{"formula": "Ta2Ir", "sg": "I4/mmm", "case": "+1% uniaxial strain along [001]", "xc": "DFT-LDA", "mean density of states in a window of roughly ±0.2 eV centred on E_F [states/eV per atom]": 0.934, "mean carrier speed at the Fermi energy [10⁵ m/s]": 3.838}
{"formula": "TiNb3CN3", "sg": "P3m1", "xc": "optB88-vdW", "mean density of states in a window of roughly ±0.2 eV centred on E_F [states/eV per atom]": 0.443}
{"formula": "Sr2RuPt3Si4", "sg": "P-4m2", "xc": "r2SCAN+SOC", "mean density of states in a window of roughly ±0.2 eV centred on E_F [states/eV per atom]": 0.380}
{"formula": "Ni3Ga", "sg": "Fm-3m", "xc": "LDA (VWN)", "mean density of states in a window of roughly ±0.2 eV centred on E_F [states/eV per atom]": 0.765, "mean carrier speed at the Fermi energy [10⁵ m/s]": 3.105}
{"formula": "RuB", "sg": "P-6m2", "xc": "rSCAN", "mean density of states in a window of roughly ±0.2 eV centred on E_F [states/eV per atom]": 0.269, "mean carrier speed at the Fermi energy [10⁵ m/s]": 6.859}
{"formula": "InGa2", "sg": "I4/mmm", "case": "under uniaxial strain of +3% in the [100] direction, other dimensions fixed", "xc": "MS-B86bl", "remark": "doubtful: the k-mesh, or the interpolation on it, may be too coarse", "mean density of states in a window of roughly ±0.2 eV centred on E_F [states/eV per atom]": 0.380, "mean carrier speed at the Fermi energy [10⁵ m/s]": 11.88}
{"formula": "TiCo2Ni", "sg": "I-4m2", "xc": "GAM", "remark": "doubtful", "mean density of states in a window of roughly ±0.2 eV centred on E_F [states/eV per atom]": 0.965, "mean carrier speed at the Fermi energy [10⁵ m/s]": 2.486, "spin polarisation near the Fermi level [%]": -57.98, "maximum local spin moment [Bohr magnetons]": 1.558}
{"formula": "Mo2As3", "sg": "C2/m", "case": "-1.6% biaxial strain in the (001) plane", "xc": "r²SCAN", "mean density of states in a window of roughly ±0.2 eV centred on E_F [states/eV per atom]": 0.368, "strain energy [meV per atom]": 7.225, "direction-averaged in-plane stress σ_ip (positive for tension) [GPa]": -4.362}
{"formula": "NbC", "sg": "P-6m2", "case": "+1.6% uniaxial strain along [0001], other dimensions held", "xc": "HSE", "mean density of states in a window of roughly ±0.2 eV centred on E_F [states/eV per atom]": 0.615}
{"formula": "CrAl3", "sg": "I4/mmm", "xc": "HISS", "remark": "not the ground state", "mean density of states in a window of roughly ±0.2 eV centred on E_F [states/eV per atom]": 0.313, "spin polarisation near the Fermi level [%]": -4.97, "maximum local spin moment [Bohr magnetons]": 3.574}
{"formula": "Ti2Ru6C", "sg": "Fm-3m", "xc": "AM05", "mean density of states in a window of roughly ±0.2 eV centred on E_F [states/eV per atom]": 1.003}
{"formula": "Sc2PdSb3", "sg": "P-4m2", "case": "biaxially strained by -1.5% in the (001) plane", "xc": "optB88-vdW", "mean density of states in a window of roughly ±0.2 eV centred on E_F [states/eV per atom]": 0.599}